Si(001)–SiO₂ interface model 4, Si atom (bonded to 1 H at 1.46 Å and 3 O at 1.63 to 1.66 Å; 3.8 Å into the amorphous SiO2 from the interface) in a stack | r²SCAN ΔSCF on HSE06 geometries (remark: atoms' shifts narrowly missed their lab check; one small model of the interface; the frozen core made Si's shifts 12% too large in test molecules; includes this model's interface dipole) | ΔEB(Si 2p) referenced to the average line position inside the silicon 3.43 eV